r²SCAN+rVV10 predicts that WOCl4 adsorbed on Si(100)-(2×1), with one Cl on each dimer atom (coverage 0.85 per nm², intact) has a deformation energy of the surface of 0.02 eV, a deformation energy of the adsorbate of 0.01 eV, an interaction energy of the deformed adsorbate and surface of -0.49 eV, a nonlocal dispersion term of the adsorption energy of -0.34 eV, a zero-point energy change on adsorption of 0.01 eV and a highest harmonic wavenumber of the adsorbate of 1061 cm-1.